At the DFT-r2SCAN level, Os diffusing by the vacancy mechanism in hexagonal NbSi2 (niobium disilicide) (P6_222) (occupying the Nb lattice site, associated with a missing Nb atom) shows a Bader charge of Os (in the lowest state) of -1.08 e, a magnetic moment of Os (in the lowest state) of 0 μB, a relaxation volume (in the lowest state) of -11.5 Å³, a shortest Os-Si distance (in the lowest state) of 2.56 Å and a shortest Os-Nb distance (in the lowest state) of 3.21 Å.